Simulation summary

- tetragonal SrTiO3 (I4/mcm, No. 140), Co_{Ti}, charge -1, spin 2, about C1 symmetry, nucleus: Ti with 6 O at 1.87 to 2.04 Å, 3.88 Å from the atom with the most spin: HSE06 (remark: hardly checked against measurements for such a metal; the ground state is unsure; some of the distortion may be the host's own) isotropic ⁴⁷Ti hyperfine coupling a -1.59 MHz, axial ⁴⁷Ti hyperfine coupling b (A∥ = a + 2b) -0.29 MHz
- rutile (TiO2), (Al_{Ti} + Ga_{Ti}) complex, charge -1, spin 1/2, about C1 symmetry, nucleus: Ti with 6 O at 1.89 to 2.00 Å, 4.45 Å from the atom with the most spin: r²SCAN on HSE06 geometries (remark: this charge is never the stable one; in a test radical the isotropic part was over 25% off the all-electron value) isotropic ⁴⁷Ti hyperfine coupling a -0.60 MHz, axial ⁴⁷Ti hyperfine coupling b (A∥ = a + 2b) -0.18 MHz
- zinc-blende GaAs (F-43m), Ti on Ga's site, charge 0, spin 1/2, about D2d symmetry, nucleus: Ti with 4 As at 2.51 to 2.52 Å, part of the defect and with the most spin: DD-PBE0 on HSE06 geometries (remark: transition-metal guests' couplings missed their lab check; much of the isotropic part may be the PAW potential's error; the orbital term is left out, and may be large) isotropic ⁴⁷Ti hyperfine coupling a 20.0 MHz
- wurtzite AlN (P63mc), Ca on Al's site next to Ti on Al's site, charge -1, spin 1/2, about Cs symmetry, nucleus: Ti with 4 N at 1.90 to 2.05 Å, part of the defect and with the most spin: r²SCAN on HSE06 geometries (remark: transition-metal guests' couplings missed their lab check; much of the isotropic part may be the PAW potential's error; the orbital term is left out, and may be large; in a test radical the isotropic part was over 25% off the all-electron value) isotropic ⁴⁷Ti hyperfine coupling a 23.1 MHz